Computed values

When Mn5Co6Ge (space group #71) is calculated with DFT-r2SCAN, the mean formation energy of a set of vacancies is 1.75 eV. When BaAg3In3 (space group #59) is calculated with DFT-r2SCAN, the mean formation energy of a set of vacancies is 0.95 eV. We ran DFT-r2SCAN on CoNi6Al (space group #123) and found that its mean formation energy of a set of vacancies is 1.59 eV. When Hf2ZnAl5 (space group Pbam) is calculated with DFT-r2SCAN, the mean formation energy of a set of vacancies is 0.93 eV. When GdCoSi (space group P4/nmm) is calculated with DFT-r2SCAN, the mean formation energy of a set of vacancies is 2.17 eV. When NdNiSi2 (space group #63) is calculated with DFT-r2SCAN, the mean formation energy of a set of vacancies is 1.88 eV. When Ti6NbRh5 (space group #71) is calculated with DFT-r2SCAN, the mean formation energy of a set of vacancies is 1.30 eV. We ran DFT-r2SCAN on Zr2MnFe3 (space group #166) and found that its mean formation energy of a set of vacancies is 3.18 eV. When Y8Si11 (space group #44) is calculated with DFT-r2SCAN, the mean formation energy of a set of vacancies is 0.84 eV. We ran DFT-r2SCAN on ZrAgIn2 (space group P4/mmm) and found that its mean formation energy of a set of vacancies is 1.39 eV. We ran DFT-r2SCAN on EuPd2Al3 (space group #191) and found that its mean formation energy of a set of vacancies is 1.37 eV. When ScPtSi2 (space group #62) is calculated with DFT-r2SCAN, the mean formation energy of a set of vacancies is 2.11 eV. When PdCu2Zn5 (space group #139) is calculated with DFT-r2SCAN, the mean formation energy of a set of vacancies is 0.45 eV. When HfAgGa2 (space group #123) is calculated with DFT-r2SCAN, the mean formation energy of a set of vacancies is 1.22 eV. When Fe3Ni2 (space group P4/mmm) is calculated with DFT-r2SCAN, the mean formation energy of a set of vacancies is 1.88 eV. When CuBe (space group #221) is calculated with DFT-r2SCAN, the mean formation energy of a set of vacancies is 1.02 eV. We ran DFT-r2SCAN on Ti5Rh6Cu (space group Immm) and found that its mean formation energy of a set of vacancies is 1.02 eV. When C14 ScFe2 (space group #194) is calculated with DFT-r2SCAN, the mean formation energy of a set of vacancies is 2.41 eV. We ran DFT-PBEsol on Ta3Ge2 (space group #127) and found that its mean formation energy of a set of vacancies is 0.73 eV. When Ti5Ge4 (space group #62) is calculated with DFT-r2SCAN, the mean formation energy of a set of vacancies is 1.76 eV. We ran DFT-r2SCAN on Sc5Sb3 (space group #193) and found that its mean formation energy of a set of vacancies is 1.15 eV. When Pd5Si2 (space group C2/c) is calculated with DFT-r2SCAN, the mean formation energy of a set of vacancies is 1.08 eV. We ran DFT-r2SCAN on ErV2Al20 (space group #227) and found that its mean formation energy of a set of vacancies is 0.56 eV. We ran DFT-r2SCAN on FeCo4 (space group #87) and found that its mean formation energy of a set of vacancies is 1.77 eV.